## Ag₄AuCaMg (space group I4̄m2, No. 119)
rVV10 results
remark: doubtful: it includes the strain energy of another functional's geometry
energy of mixing ΔE_mix (reference states: CaMgAg₅ and CaMgAu₅, both in space group I4̄m2): 4.852 meV per atom

## Ag₂Au₃CaMg (space group C2, No. 5)
rVV10 results
remark: doubtful: it includes the strain energy of another functional's geometry
energy of mixing ΔE_mix (reference states: CaMgAg₅ and CaMgAu₅, both in space group I4̄m2): -48.35 meV per atom